Q: What does HSE06+D3(BJ) give for trigonal ordered ZrS1.25Se0.5Te0.25 (space group P3m1) (under 8 GPa) (remark: doubtful: the average over energy may be far from the value at the Fermi level itself, and can even change the other way)?
A: The N(E) within ~0.4 eV of EF is 0.231 states/eV per atom.

Q: What does r2SCAN+D3(BJ) give for tetragonal BaV5O8 (space group P4/m) (constrained to the BaNb5O8 lattice)?
A: The N(E) within ~0.4 eV of EF is 0.314 states/eV per atom.

Q: What does DFT (r2SCAN) give for orthorhombic Sc4SbS2 (space group Cmcm) (-4.5% biaxial strain parallel to (001))?
A: The N(E) within ~0.4 eV of EF is 0.523 states/eV per atom, the energy relative to the unstrained structure is 39.65 meV/atom and the average of the two in-plane principal stresses (tension taken as positive) is -7.076 GPa.

Task: estimate the LDA+SOC result for Ti4GaS8 (space group F-43m).
Answer: N(E) within ~0.4 eV of EF 0.655 states/eV per atom

Q: What does r2SCAN+SOC give for Ta3NbW2C3 (space group P3m1) (P3m1 order with 0% unlike pairs)?
A: The N(E) within ~0.4 eV of EF is 0.336 states/eV per atom.

Task: estimate the rev-vdW-DF2 result for trigonal Sn5S7 (space group P-3m1).
Answer: N(E) within ~0.4 eV of EF 0.423 states/eV per atom

Q: What does DFT (PBEsol) give for hexagonal TaW4MoN6 (space group P-6m2) (-1.5% biaxial strain parallel to (11-20))?
A: The N(E) within ~0.4 eV of EF is 0.462 states/eV per atom, the energy relative to the unstrained structure is 12.69 meV/atom and the average of the two in-plane principal stresses (tension taken as positive) is -12.95 GPa.

Q: What does DFT (PBEsol) give for Ti3TaAl2C2 (space group P-3m1) (on the lattice of Hf3TaAl2C2)?
A: The N(E) within ~0.4 eV of EF is 0.396 states/eV per atom.